NaLi2H3 in P-3m1, #164, (10-10) surface plane, 7.9 Å film; LDA; E_vac − E_CBM: 1.2 eV
In3Ga2As5 in Imm2, #44; r2SCAN (remark: doubtful: it includes the strain energy of another functional's geometry); E_f: -0.4 eV per atom
Na6Li2HfO6 in P1; PBEsol; E_f: -1.9 eV per atom
Nb2Mo3 in C2/m, #12, (100) surface plane, 19.4 Å film; r2SCAN; average nearest-neighbor distance: 2.676 Å; slab thickness d between the centres of the outermost atoms: 17.87 Å; closest atom–atom distance: 2.527 Å
SnPb2SeTe2 in P-3m1, #164, (11-20) surface plane, 8.9 Å film; HSE06@PBE; ionisation energy: 4.8 eV
AuAl in P2_1/m, #11; PET-OMat-S (machine-learned potential); E_f: -0.4 eV per atom [experiment: AuAl (phase not stated): formation enthalpy -18.5 kcal/mol (298 K)]
Ga8GeAs7 in P-4m2, far pair; optB88-vdW (remark: doubtful: it includes the strain energy of another functional's geometry); pair interaction energy (negative = attractive): 0.200 eV
BaSr2Ti3O9 in P-3m1, #164, neutral missing O atom (site 1 of 2), 30-atom cell, from the pure elements; r2SCAN; defect formation energy: 5.8 eV
EuCd2As2 in P-3m1, #164, Ba-on-Eu substitution, 1 in 6; PBEsol; density of electronic states g(E) within roughly 0.4 eV on either side of the Fermi level: 0.504 states/eV per atom; spin polarisation near the Fermi level: 73.54 %; net spin magnetic moment per cell: 34.83 Bohr magnetons; maximum local spin moment: 6.789 Bohr magnetons
LuIn3Al4O12 in R3, #146; SevenNet-l3i5 (machine-learned potential); V/N: 11 Å3/atom
GeSi4 in Cm, #8, neutral Si interstitial, 30-atom cell, Si-rich; PBE (remark: doubtful: it includes the strain energy of another functional's geometry); defect formation energy: 3.8 eV
In2GaSb3 in P3m1, #156, Cd-on-In substitution (site 2 of 2), 1 in 8; r2SCAN; ΔE_sub: 0.6 eV